Computed values

beta-gallia [C2/m], substitutional Cr impurity at the Ga site (Cr_Ga), octahedral Ga site, charge +1, 2 unpaired electrons, no free-carrier scattering, 1e20 defects/cm³
functional: HSE06 (partly with r²SCAN force constants) + T-matrix and Boltzmann transport
remark: the same calculation in r2SCAN missed its lab check on dopants that give free carriers; the defect's scattering is probably a little low; leaves out scattering by the defect's spin or reorientation; the change in the bonds probably reaches beyond the atoms calculated; the longest shear waves are probably too slow
mean phonon-defect scattering rate from the force-constant change alone (1 THz): 1.2 ns⁻¹

ZnSe (zinc(II) selenide), H in an interstitial position (Hᵢ), charge +1, no free-carrier scattering, 1e20 defects/cm³
functional: PBEsol (partly with r²SCAN force constants) + T-matrix and Boltzmann transport
remark: the same calculation in r2SCAN missed its lab check on dopants that give free carriers; the defect's scattering is probably a little low; rough, as an atom is too loosely held to be harmonic
mean phonon-defect scattering rate from the force-constant change alone (0.5 THz): 0.67 ns⁻¹
mean phonon-defect scattering rate from the force-constant change alone (1 THz): 43 ns⁻¹
mean phonon-defect scattering rate from the force-constant change alone (1.5 THz): 60 ns⁻¹
mean phonon-defect scattering rate from the force-constant change alone (2 THz): 44 ns⁻¹
mean phonon-defect scattering rate from the force-constant change alone (3 THz): 26 ns⁻¹

wurtzite GaN [P63mc], interstitial Ta, charge +3, no free-carrier scattering, 1e20 defects/cm³
functional: HSE06 (partly with r²SCAN force constants) + T-matrix and Boltzmann transport
remark: the same calculation in r2SCAN missed its lab check on dopants that give free carriers; the defect's scattering is probably a little low; rough, as a distortion around the defect is nearly unstable
mean phonon-defect scattering rate from the force-constant change alone (1 THz): 4.3 ns⁻¹
mean phonon-defect scattering rate from the force-constant change alone (1.5 THz): 91 ns⁻¹
mean phonon-defect scattering rate from the force-constant change alone (2 THz): 170 ns⁻¹
mean phonon-defect scattering rate from the force-constant change alone (3 THz): 88 ns⁻¹
mean phonon-defect scattering rate from the force-constant change alone (4 THz): 150 ns⁻¹
mean phonon-defect scattering rate from the force-constant change alone (6 THz): 160 ns⁻¹

ZnInGaO₄ (indium gallium zinc oxide) [R3m], substitutional B impurity at the Ga site (B_Ga), ordered model, neutral, 1e20 defects/cm³
functional: r²SCAN + T-matrix and Boltzmann transport
remark: this method missed its lab check; the real, disordered material conducts heat much less well
mean phonon-defect scattering rate from the force-constant change alone (1.5 THz): 1.9 ns⁻¹

β-silicon nitride, substitutional P impurity at the N site (P_N), 6h N site, charge -2, P relaxed off the site, no free-carrier scattering, 1e20 defects/cm³
functional: PBEsol (partly with r²SCAN force constants) + T-matrix and Boltzmann transport
remark: the same calculation in r2SCAN missed its lab check on dopants that give free carriers; the defect's scattering is probably a little low; this method makes the pure crystal's conductivity far too high
mean phonon-defect scattering rate from the force-constant change alone (2 THz): 1.0 ns⁻¹
mean phonon-defect scattering rate from the force-constant change alone (3 THz): 8.9 ns⁻¹
mean phonon-defect scattering rate from the force-constant change alone (4 THz): 25 ns⁻¹
mean phonon-defect scattering rate from the force-constant change alone (6 THz): 190 ns⁻¹
mean phonon-defect scattering rate from the force-constant change alone (8 THz): 210 ns⁻¹
mean phonon-defect scattering rate from the force-constant change alone (12 THz): 180 ns⁻¹

diamond-cubic Ge [Fd-3m], Cr on Ge's site, neutral, 2 unpaired electrons, 1e20 defects/cm³
functional: PBEsol (partly with r²SCAN force constants) + T-matrix and Boltzmann transport
remark: the same calculation in r2SCAN missed its lab check; leaves out scattering by the defect's spin or reorientation; from a small supercell, whose images affect the defect strongly; the host's gap nearly or wholly closes in this functional; sensitive to a small gap between the defect's levels
mean phonon-defect scattering rate from the force-constant change alone (0.5 THz): 0.14 ns⁻¹
mean phonon-defect scattering rate from the force-constant change alone (1 THz): 3.0 ns⁻¹
mean phonon-defect scattering rate from the force-constant change alone (1.5 THz): 44 ns⁻¹
mean phonon-defect scattering rate from the force-constant change alone (2 THz): 96 ns⁻¹
mean phonon-defect scattering rate from the force-constant change alone (3 THz): 65 ns⁻¹
mean phonon-defect scattering rate from the force-constant change alone (4 THz): 6.4 ns⁻¹

4H-SiC [P63mc], Sc on C's site, 4H polytype, hexagonal (h) C site, charge +3, 2 unpaired electrons, Sc relaxed off the site, like an interstitial beside a vacancy, no free-carrier scattering, 1e20 defects/cm³
functional: r²SCAN + T-matrix and Boltzmann transport
remark: this method missed its lab check on dopants that give free carriers; the defect's scattering is probably a little low; leaves out scattering by the defect's spin or reorientation
mean phonon-defect scattering rate from the force-constant change alone (2 THz): 0.84 ns⁻¹
mean phonon-defect scattering rate from the force-constant change alone (3 THz): 6.3 ns⁻¹
mean phonon-defect scattering rate from the force-constant change alone (4 THz): 49 ns⁻¹
mean phonon-defect scattering rate from the force-constant change alone (6 THz): 240 ns⁻¹
mean phonon-defect scattering rate from the force-constant change alone (8 THz): 180 ns⁻¹
mean phonon-defect scattering rate from the force-constant change alone (12 THz): 210 ns⁻¹

bixbyite indium sesquioxide [Ia-3], substitutional Ba impurity at the In site (Ba_In), S6-symmetric In site, charge -1, no free-carrier scattering, 1e20 defects/cm³
functional: r²SCAN + T-matrix and Boltzmann transport
remark: this method missed its lab check on dopants that give free carriers; the defect's scattering is probably a little low
mean phonon-defect scattering rate from the force-constant change alone (0.5 THz): 0.037 ns⁻¹
mean phonon-defect scattering rate from the force-constant change alone (1 THz): 0.85 ns⁻¹
mean phonon-defect scattering rate from the force-constant change alone (1.5 THz): 79 ns⁻¹
mean phonon-defect scattering rate from the force-constant change alone (2 THz): 23 ns⁻¹
mean phonon-defect scattering rate from the force-constant change alone (3 THz): 66 ns⁻¹
mean phonon-defect scattering rate from the force-constant change alone (4 THz): 61 ns⁻¹